First-principles data

Calculations on vanadium at an interstitial site in c-Si (charge 0, spin 5/2, about Td symmetry, nucleus: Si with 4 Si at 2.35 to 2.36 Å, 5.95 Å from the atom with the most spin, mean of 12 alike) with PBEsol on HSE06 geometries (remark: the ground state is unsure) yield an integrated spin magnetization in the atom's Voronoi volume of 0.019 electrons. With LDA on r²SCAN+rVV10 geometries, we obtain for a shorted capacitor of wurtzite AlN (0001) between Pt(001) electrodes (8 cation planes thick, fcc Pt strained to fit the film, abrupt single-domain model) (remark: not checked against measurements) an out-of-plane electric field E<sub>film</sub> (negative if opposed to the polarization P) of 0.7 MV/cm.